Computed values

rev-vdW-DF2 gives Bi5SbTe2S7 [Cm] a V/N of 27.8 Å^3/atom.